Simulation summary

1. W5Si3(100)/RuSb2(101) junction: r²SCAN+rVV10 shortest interatomic distance across the interface 2.35 Å, interface dipole barrier -0.25 eV
2. ErSb(100)/In4Se3(010) junction: r²SCAN+rVV10 (remark: this method failed a lab check: work of separation) ideal work of separation (W_sep) 0.34 J/m²
3. amorphous Al0.7B0.3O1.5/GaN: r²SCAN with hybrid band edges (remark: a learned potential made the glass) ΔE_v (barrier for holes from GaN into Al0.7B0.3O1.5) 1.656 eV
4. IrTi on amorphous HfSiO4: DFT (r2SCAN) (remark: a learned potential made the glass; this method failed a lab check: effective work function on HfO₂) effective workfunction Φ_eff 4.150 eV
5. P-3m1 Pr2O2Se(0001) on P21 Te2O5(001): r²SCAN+rVV10 ideal work of separation (W_sep) 0.85 J/m², shortest interatomic distance across the interface 2.13 Å, interface dipole barrier -1.41 eV
6. CrB4(101)/AlGaAs2(001) [zincblende (100)] junction: r²SCAN+rVV10 (remark: this method failed a lab check: work of separation) ideal work of separation (W_sep) 1.62 J/m²
7. NiS(10-11)/MgAl2O4(111) junction: r²SCAN+rVV10 (remark: this method failed a lab check: work of separation) ideal work of separation (W_sep) 1.65 J/m²
8. W2B(001)/MoSe2(0001) junction: r²SCAN+rVV10 (remark: this method failed a lab check: work of separation) ideal work of separation (W_sep) 1.63 J/m²
9. Ni(001) on TiO2(101) (anatase structure): r²SCAN+rVV10 with HSE06 band edges n-type Schottky barrier height 0.22 eV [measured: Ni on TiO2 (rutile): Schottky barrier for electrons 1.1 eV (film, 298 K, effective barrier, thermally grown oxide on Ti, current-voltage)]
10. R-3m Bi4Se3(0001) on R-3m RbNdO2(0001): r²SCAN+rVV10 (remark: this method failed a lab check: work of separation) ideal work of separation (W_sep) 0.34 J/m²
11. Hg0.3125Cd0.6875Se0.375Te0.625/Cd0.3125Mg0.6875Te on CdTe(110): HSE06 + SOC CBM of Cd0.3125Mg0.6875Te relative to Hg0.3125Cd0.6875Se0.375Te0.625 1.391 eV, VBM of Hg0.3125Cd0.6875Se0.375Te0.625 relative to Cd0.3125Mg0.6875Te 0.423 eV, calculated band gap of Hg0.3125Cd0.6875Se0.375Te0.625 0.477 eV, calculated band gap of Cd0.3125Mg0.6875Te 2.292 eV
12. IrGe on Ga2AsP(001): r²SCAN with HSE06 band edges (remark: this method failed a lab check: a barrier's change between two contacts on one III–V crystal; this method failed a lab check: a barrier's change between two nitrides or other such compounds on Si or Ge) n-type Schottky barrier height 1.27 eV, p-type Schottky barrier height 0.54 eV
13. BiInO3(110)/MgS(100) junction: r²SCAN+rVV10 ideal work of separation (W_sep) 0.78 J/m², shortest interatomic distance across the interface 1.98 Å, interface dipole barrier -0.76 eV
14. Fm-3m Th(100) on I4/mcm Mo5Si3(100): r²SCAN+rVV10 ideal work of separation (W_sep) 3.50 J/m², shortest interatomic distance across the interface 2.76 Å, junction contact potential -0.65 eV
15. LaOF(001)/Ag(100) junction: r²SCAN+rVV10 (remark: an idealized interface; this method failed its lab check) inverse areal capacitance of the interface with ions held fixed 2.0 m²/F, clamped-ion equivalent oxide thickness change ΔEOT 0.7 Å
16. hexagonal ZnS(0001)A [4H polytype]/Sb2Te3(0001) junction: r²SCAN+rVV10 ideal work of separation (W_sep) 0.33 J/m², shortest interatomic distance across the interface 2.55 Å, interface dipole barrier 0.23 eV
17. PtSe2(0001)/tetragonal PbTiO3(100) junction: r²SCAN+rVV10 (remark: this method failed a lab check: work of separation) ideal work of separation (W_sep) 0.41 J/m²
18. GdScO3(100)/Ba2TiO4(10-1) junction: r²SCAN+rVV10 ideal work of separation (W_sep) 1.69 J/m², shortest interatomic distance across the interface 2.04 Å, interface dipole barrier 1.27 eV
19. Au(001) on an Al-ended γ-LiAlO2-type LiAlO2(101) substrate: r²SCAN+rVV10 (remark: this method failed a lab check: a work of adhesion's change between two substrates) separation work 0.95 J/m², W_adh (upper limit 2 × metal surface energy) 0.95 J/m², contact angle (CA) 108 °
20. TiS/β-Ga2O3(010) interface: DFT (r2SCAN) interface energy -0.03 J/m²
21. interfacial Sc_Ni in NiGe(010)/Ge(001), sheet concentration of 1.55×10¹⁴ atoms/cm²: DFT (r2SCAN) (remark: another sort of site lies lower; a lone dopant may differ; an idealized interface; this method failed its lab check) energy on the substitutional site in the interior of Ge relative to the main interface site 2.60 eV, solute energy relative to the main interface site (substituted for Ni, second atomic layer on the NiGe side) 0.00 eV, solute energy relative to the main interface site (substituted for Ge, second atomic layer on the NiGe side) -0.14 eV, E_rel (replacing Ni, NiGe atomic layer 3, ref. main interface site) 0.82 eV, E_rel (replacing Ge, NiGe atomic layer 3, ref. main interface site) -0.10 eV, energy for Ni-site substitution in the NiGe interior with respect to the main interfacial site 1.33 eV
22. P63/mmc BN(0001) on F-43m SiC(110): r²SCAN+rVV10 ideal work of separation (W_sep) 0.37 J/m², shortest interatomic distance across the interface 3.17 Å, interface dipole barrier -0.56 eV
23. Ta2O5(100)/WC(11-20) junction: r²SCAN+rVV10 (remark: this method missed its lab check) high-frequency relative permittivity ε_∞ of the film normal to the interface 5.12
24. MoB(001)/Ni3Sn4(001) junction: r²SCAN+rVV10 ideal work of separation (W_sep) 2.73 J/m², shortest interatomic distance across the interface 2.00 Å, junction contact potential 0.29 eV